According to MS-B86bl, AgTiZr (No. 129) has a V/N of 19 Å^3/atom.